{"formula": "PtGe", "sg": "F-43m", "case": "on the lattice of SnGe", "xc": "DFT (PBEsol)", "elastic constant C44 [GPa]": 10.05}